Calculations on vacancy-mediated migration of iron in gold (Au) (Fm-3m) (on Au's site, paired with a vacancy of Au) with RPBE on r2SCAN geometries (remark: the same calculation in r2SCAN missed its lab check on differences between solutes) yield a diffusion activation energy at the equilibrium vacancy concentration of 0.98 eV and an activation energy of diffusion at a fixed vacancy concentration of 0.70 eV.
With r²SCAN, we obtain for vacancy-mediated migration of scandium in diniobium nitride (Nb$_2$N) (P-31m) (on Nb's site, paired with a vacancy of Nb, rich limits set by the pure elements or spontaneous vacancies, ignoring other compounds) (remark: this method missed its lab check; diffusion in real samples may be far faster) a diffusion activation energy at the equilibrium vacancy concentration under Nb-rich conditions of 6.13 eV and a diffusion activation energy at the equilibrium vacancy concentration under N-rich conditions of 4.55 eV.